Bi3SbAs4 (Pm-3m) / HSE06 hybrid DFT / bandgap calculated with spin–orbit coupling (SOC): 0.00 eV
Sc4HfAg3 (P4/mmm) / r2SCAN meta-GGA / bandgap calculated with spin–orbit coupling (SOC): 0.00 eV